DFT-r2SCAN gives ordered Ba3Mg0.5Zn0.5O4 in R32 an atomic volume of 19 Å^3/atom.

DFT-PBEsol gives Pb5HgS6 (lead mercury sulfide) in P-3m1 an atomic volume of 25 Å^3/atom.

SOGGA predicts that PbSnSSe in P2/m has an atomic volume of 26 Å^3/atom.

AM05 gives CaMgRh2N2 (calcium magnesium rhodium nitride) in Fmmm an atomic volume of 14 Å^3/atom.

DFT-r2SCAN gives cubic InN (-2.4% [111] uniaxial strain) a strain energy of 6.085 meV atom⁻¹ and an applied uniaxial stress (σ > 0 for tension) of -4.949 GPa.

DFT-PBEsol predicts that Y2PbSnO6 (yttrium lead tin oxide) in R-3 has a shear modulus (VRH average) of 50.47 GPa, a VRH Young's modulus of 131.8 GPa, an elastic tensor component C11 of 220.5 GPa, an elastic tensor component C12 of 108.8 GPa and an elastic tensor component C13 of 57.79 GPa.

PET-MAD-S 1.6 (machine-learned potential) gives Sr6S5Se in C2/m a shear modulus (VRH average) of 33.86 GPa, a VRH Young's modulus of 83.32 GPa, a Poisson's ratio (Voigt–Reuss–Hill average) of 0.230, a longitudinal wave speed cL in a polycrystal of 5.070 km s⁻¹, a polycrystalline transverse sound velocity of 3.001 km s⁻¹ and a θD from elastic constants of 325.3 K.

r2SCAN+SOC predicts that intermetallic Sc4AuAg3 in P4/mmm has a heat of formation of -0.5 eV per atom.

HSE06+D3 gives LuScTe2BrCl in Pmm2 a calculated minimum direct energy gap of 1.722 eV.

DFT-HSE06 gives intermetallic Ca2Rh3Pd in R-3m a lowest q = 0 optical phonon frequency ν_opt (minus sign if imaginary) of 86.01 cm⁻¹.

DFT-PBEsol gives Ag2HgSnSe3S in Cm a heat of formation of -0.2 eV per atom.

DFT-r2SCAN gives ZrCr2SiC4 in P3m1 (at the lattice parameters of TiCr2SiC4) (remark: doubtful: the average over energy may be far from the value at the Fermi level itself, and can even change the other way) a DOS near EF (about ±0.2 eV) of 0.389 states/eV per atom.